r2SCAN meta-GGA run on rearranged form of bare monoclinic HfO2(001), then modified (added HCl: 8.5 per nm²), recoil ejection of HCl from the surface, kick along the outward normal to the group HCl as a whole, which has no covalent bonds to the surface and whose Cl is outermost, 1.06 nm² cell at 0 K finished: length of the group's internal Cl-H bond before the kick = 1.29 Å, H-Cl distance at its nearest contact with the surface (before the kick) = 2.28 Å, total QTAIM charge of the group prior to recoil = -0.03 e, Bader charge on the kicked Cl atom before the kick = -0.39 e